Simulation summary

cyclo[C(CH3)CH2CH2CH2CH2] adsorbed on Si-terminated ZrSi2(021) (axes c < a < b) | optB88-vdW//rev-vdW-DF2 (remark: the same calculation in rev-vdW-DF2 missed its lab check) | formation energy relative to CH4(g) and H2(g): 3.58 eV
N on O's site in amorphous In-Ga oxide (In:Ga = 3:1), at an O site originally bonded to In at 2.13 Å, In at 2.21 Å, In at 2.31 Å, In at 2.64 Å, Fermi level at the conduction band minimum, against ½N2 and ½O2 | HSE06 hybrid DFT (remark: a learned potential made the glass; not checked against measurements, and a related check on crystals missed; one site in one model) | E_f (q = +1): 5.38 eV | E_f (q = -1): 4.39 eV
CH3C(O)O* on O-precovered Ir(111), 9.7 O nm⁻², simulation cell of 1.03 nm² in the surface plane | rev-vdW-DF2 (remark: this method missed its lab check on clean surfaces; the layer rearranges into a higher form than its reference, and a lower one may exist; the search may have missed a lower arrangement of the layer) | formation energy w.r.t. CH4(g) + H2O(g) + H2(g): 2.12 eV | shift in adsorption energy vs. the clean surface (positive if weaker): 0.75 eV
CHCHO adsorbed on the Ru (10-11) facet | optB88-vdW//rev-vdW-DF2 (remark: the same calculation in rev-vdW-DF2 missed its lab check) | formation energy w.r.t. CH4(g) + H2O(g) + H2(g): 1.39 eV
SiCl2N(C(CH3)(NCH(CH3)2))(CH(CH3)2) adsorbed on the Si termination of CoSi2(111) | optB88-vdW//rev-vdW-DF2 (remark: the same calculation in rev-vdW-DF2 missed its lab check) | formation energy against CH4(g), NH3(g), SiH4(g), HCl(g) and H2(g): 2.50 eV
SiHN(CH3)2 on the Sc/Si-terminated ScSi(010) surface (c < a < b setting) | rev-vdW-DF2 (remark: this method missed its lab check; the program warned about an electronic state) | formation energy relative to CH4(g), NH3(g), SiH4(g) and H2(g): 0.30 eV
F on O's site in amorphous In-Zn oxide (In:Zn = 5:1), at an O site originally bonded to Zn at 2.04 Å, In at 2.27 Å, In at 2.32 Å, In at 2.43 Å, In at 2.53 Å, Fermi level at the conduction band minimum, against ½F2 and ½O2 | r2SCAN meta-GGA (remark: a learned potential made the glass; not checked against measurements; one site in one model; in a larger cell the conduction band may take its electrons) | E_f (q = -1): 0.76 eV
CH3C(CH2)(CH3)N adsorbed on the (110) facet of tetragonal-phase MoSi2 terminated by molybdenum and silicon | r2SCAN+rVV10//rev-vdW-DF2 (remark: the same calculation in rev-vdW-DF2 missed its lab check) | formation energy w.r.t. CH4(g) + NH3(g) + H2(g): 2.34 eV
adsorbed CH2NH2 on Al/Ni-terminated NiAl(110) | rev-vdW-DF2 (remark: this method missed its lab check) | formation energy w.r.t. CH4(g) + NH3(g) + H2(g): 0.89 eV
one added water molecule (whole or as two hydroxyls) in amorphous In-Zn oxide (In:Zn = 1:3), mean over sites beside voids, Fermi level at the conduction band minimum, against water vapour | HSE06 hybrid DFT (remark: a learned potential made the glass; not checked against measurements, and a related check on crystals missed; without dispersion) | formation energy (charge 0, as two hydroxyls): -0.76 eV
N on O's site in amorphous In-Zn oxide (In:Zn = 2:1), at an O site originally bonded to Zn at 2.07 Å, Zn at 2.10 Å, In at 2.17 Å, In at 2.32 Å, Fermi level at the conduction band minimum, against ½N2 and ½O2 | HISS (remark: a learned potential made the glass; not checked against measurements, and a related check on crystals missed; one site in one model) | E_f (q = +1): 5.60 eV | E_f (q = -1): 4.21 eV
Al(CH3)I adsorbed on Al-terminated γ-TiAl(110) | RPBE//rev-vdW-DF2 (remark: the same calculation in rev-vdW-DF2 missed its lab check) | ΔE_form (ref. Al(s), CH4(g), HI(g), H2(g)): -1.16 eV
nitrogen substituting for oxygen in amorphous indium gallium zinc oxide (In:Ga:Zn = 1:1:4), O site originally coordinated by two Zn (1.90, 1.91 Å) and one In (2.07 Å), Fermi level at the CBM, referenced to ½N2 and ½O2 | HSE06 (relaxed in HSE06) (remark: a learned potential made the glass; not checked against measurements, and a related check on crystals missed; one site in one model; may include the glass's own relaxation; includes a lasting rearrangement of the glass) | E_f (q = +1): 5.68 eV
CH3C(C)NH adsorbed on the Rh (111) facet | r2SCAN+rVV10//rev-vdW-DF2 (remark: the same calculation in rev-vdW-DF2 missed its lab check; the slab's lower magnetic state isn't used) | formation energy w.r.t. CH4(g) + NH3(g) + H2(g): 2.99 eV
B atom adsorbed on the Mo(111) surface | r2SCAN+rVV10//rev-vdW-DF2 (remark: the same calculation in rev-vdW-DF2 missed its lab check) | formation energy relative to BH3(g) and H2(g): -1.33 eV
N on O's site in amorphous In-Ga-Zn oxide (In:Ga:Zn = 3:2:1), at an O site originally bonded to Ga at 1.84 Å, In at 2.08 Å, In at 2.11 Å, Fermi level at the conduction band minimum, against ½N2 and ½O2 | r2SCAN meta-GGA (remark: a learned potential made the glass; not checked against measurements, and a related check on crystals missed; a single hole may be bound too weakly; one site in one model) | E_f (q = 0): 4.55 eV
surface-bound CH2OH on silicon-terminated Mo3Si(110) | RPBE//rev-vdW-DF2 (remark: the same calculation in rev-vdW-DF2 missed its lab check) | formation energy w.r.t. CH4(g) + H2O(g) + H2(g): 1.60 eV
adsorbed CH3N(CH3)CH2CHN(CH3)CH3 on the Ni-terminated (100) surface of δ-Ni2Si (axis convention b < a < c) | r2SCAN+rVV10//rev-vdW-DF2 (remark: the same calculation in rev-vdW-DF2 missed its lab check) | formation energy w.r.t. CH4(g) + NH3(g) + H2(g): 4.37 eV
cyclic surface species [CH2CH2CH2CH2CH] on the Si termination of TaSi2(10-12) | r2SCAN+rVV10//rev-vdW-DF2 (remark: the same calculation in rev-vdW-DF2 missed its lab check) | formation energy relative to CH4(g) and H2(g): 3.55 eV
SiF2CH3 surface species on an WSi2(112) slab (tetragonal, Si-terminated) | optB88-vdW//rev-vdW-DF2 (remark: the same calculation in rev-vdW-DF2 missed its lab check) | formation energy relative to CH4(g), SiH4(g), HF(g) and H2(g): -3.39 eV
Cl_i in a-InGaZnO4, relative to ½Cl2 with E_F at the conduction band minimum, for a site whose q = -1 configuration is chloride, Cl bridging In at 2.64 Å and Zn at 2.64 Å | HSE06 hybrid DFT (remark: a learned potential made the glass; not checked against measurements; one site in one model) | E_f (q = -1): -1.50 eV
Al(dmap)(CH3) adsorbed on Cu(111), dmap: 1-dimethylamino-2-propoxide | rev-vdW-DF2 (remark: this method missed its lab check) | formation energy (reference states: Al(s), CH4(g), H2O(g), NH3(g), H2(g)): 2.50 eV
adsorbed CH3CNHCH2 on Ni/Si-terminated NiSi(111) | RPBE//rev-vdW-DF2 (remark: the same calculation in rev-vdW-DF2 missed its lab check) | formation energy w.r.t. CH4(g) + NH3(g) + H2(g): 3.60 eV
NiCp adsorbed on Ni(111) | rev-vdW-DF2 (remark: this method missed its lab check) | E_form (ref. Ni(s), CH4(g), H2(g)): 5.19 eV